According to r²SCAN+rVV10//rev-vdW-DF2, the reaction CH2CCH* + O* → CHCCH* + OH* on the Ir(100) surface (remark: not checked against measurements) has a reaction energy E_rxn, non-interacting separate adsorbates of 0.23 eV.
At the rev-vdW-DF2 level, the reaction H2O* + F* → HF* + OH* on the Rh(100) surface (remark: not checked against measurements) shows a reaction energy E_rxn, non-interacting separate adsorbates of 0.14 eV.
At the RPBE//rev-vdW-DF2 level, adsorbed Si2H6 reacting with adsorbed Cl to give adsorbed SiH3SiH2 plus adsorbed HCl on the Si-terminated (111) surface of NiSi2 precovered with 8.7 Cl per nm² (in-plane cell area 1.15 nm²) (remark: not checked against measurements; the surface itself rearranges; the layer rearranges into a higher form than its reference, and a lower one may exist) shows a reaction energy E_rxn, non-interacting separate adsorbates of 0.96 eV.
At the RPBE//rev-vdW-DF2 level, the reaction NO* → N* + O* on Si/Ti-terminated C54-TiSi2(131) (axes a < b < c) (remark: not checked against measurements) shows a reaction energy E_rxn, non-interacting separate adsorbates of -3.03 eV.